Simulation summary

crystal & symmetry & theory & remark & formation energy [eV atom⁻¹] \\
\hline
Y$_2$Ag$_2$Cd$_3$ & C2/m, monoclinic & GGA-PBEsol & - & -0.32 \\
Sc$_4$Te$_3$Se & Fm$\bar{3}$m, cubic & PET-MAD-S 1.6 (machine-learned potential) & doubtful & -1.39 \\
Si4Ge7C5 & Pm & SOGGA & doubtful: it includes the strain energy of another functional's geometry & 0.49 \\
Ni$_7$Al & Fm$\bar{3}$m, cubic & revTPSS & doubtful: it includes the strain energy of another functional's geometry & -0.20 \\
C$_2$H$_8$CdI$_2$N$_4$S$_2$ & P2$_1$/c, monoclinic & PBEsol+D3(BJ) & doubtful: it includes the strain energy of another functional's geometry & -0.44 \\
Ge$_2$PbSe$_2$Te$_2$ & C2/m, monoclinic & rev-vdW-DF2 & - & -0.04 \\
Cs$_2$Rb$_2$KCuP$_2$ & R$\bar{3}$m, rhombohedral & GGA-PBEsol & - & -0.22 \\
Sc$_3$BiTe$_5$Se & P2$_1$/m, monoclinic & MACE-MPA-0 (machine-learned potential) & - & -1.00 \\
Li$_2$HgSiS$_2$Se$_2$ & Ama2, orthorhombic & PET-OMat-S (machine-learned potential) & - & -0.78 \\
Bi$_4$Se$_3$Te$_3$ & R$\bar{3}$m, rhombohedral & r2SCAN+rVV10 & doubtful: it includes the strain energy of another functional's geometry & -0.35 \\
LaLuCu$_2$O$_4$ & P$\bar{3}$m1, trigonal & SevenNet-l3i5 (machine-learned potential) & - & -2.34 \\
MgAu2SnSe4 & I-4 & r²SCAN & - & -0.43 \\
CuIn$_5$ & P4/mmm, tetragonal & r2SCAN+SOC & doubtful: it includes the strain energy of another functional's geometry & 0.05 \\
Cr$_3$W$_2$ & C2/m, monoclinic & GGA-PBEsol & - & 0.10 \\
Pb2Si2CGe3 & Cmm2 & GGA-PBEsol & - & 0.44 \\
C15 UIr$_2$ & - & optPBE-vdW & doubtful & -0.61 \\
MoPd$_3$ & P6$_3$/mmc, hexagonal & PET-OMat-S (machine-learned potential) & - & -0.02 \\
Sn$_8$GeSi$_7$ & P$\bar{4}$, tetragonal & PET-OMat-S (machine-learned potential) & - & 0.13 \\
InGe$_2$ & I4/mmm, tetragonal & RPA@r2SCAN & doubtful: it includes the strain energy of another functional's geometry & 0.37 \\
TaMo$_4$Se$_{10}$ & P1, triclinic & rev-vdW-DF2 & - & -0.71 \\
TlC$_4$O$_2$F$_2$ & P$\bar{1}$, triclinic & r²SCAN & doubtful: it includes the strain energy of another functional's geometry & -0.92 \\
Cs$_3$TeO$_3$F$_3$ & R3, rhombohedral & GGA-PBEsol & - & -2.03 \\
D019 WCo3 & P63/mmc & GGA-PBEsol & - & -0.14 \\
TaW2Pb & Ama2 & HSE & doubtful: it includes the strain energy of another functional's geometry & 0.54 \\